[r2SCAN+rVV10] Mg4Te3Se (I-42m): average volume per atom = 31.4 Å3/atom
[r2SCAN] TiSi5O12 (C2): D_calc = 2.66 g/cm3, decomposition energy (negative if stable) = 39 meV/atom, energy of cohesion = 6.48 eV atom⁻¹
[r2SCAN] V3Ni9Cu2 (Cmmm), (151) surface: electron work function = 4.78 eV
[r2SCAN] SmTc2Ge2 (I4/mmm) (remark: 4f moments left out): maximum local moment m_max = 1.07 μ_B, magnetization = 0.32 T, absolute value of the spin polarization at E_F = 3 %, magnetic energy difference ΔE = E_other − E_FM (lowest-energy other order) = 8 meV per magnetic atom
[r2SCAN] Ge4Si4B9As8N9 (P3m1): average volume per atom = 17.3 Å3/atom
[optB86b-vdW] TaTeS (P-3m1), (0001) surface plane: surface formation energy = 0.18 J/m2
[r2SCAN+rVV10] MgTaN2 (I41/amd): shear modulus = 196 GPa, E = 473 GPa
[r2SCANh] Ca23PbW7PoO48 (P1): calculated energy gap = 2.84 eV
[HSE06] ZnGaAl2SiN5 (P21): calculated minimum direct energy gap = 4.64 eV, calculated E_g (with SOC) = 4.61 eV, decomposition energy (negative if stable) = 15 meV/atom
[r2SCAN] CrSn6Ge6Te13 (R3): D_calc = 6.13 g/cm3, decomposition energy (negative if stable) = 76 meV/atom, energy of cohesion = 3.04 eV atom⁻¹, density of states at the Fermi level = 0.15 per eV per atom
[r2SCAN] NaSr4SnSe4 (I-4): E_f = -1.91 eV atom⁻¹
[r2SCAN] SnGe2 (Imma), (015) surface: electron work function = 4.71 eV